{"compound": "Ni11As8", "space_group": "P41212", "method": "r²SCAN", "color coordinate L*": 78, "CIE 1976 a* coordinate": 2, "b* value": 7, "C*_ab": 7}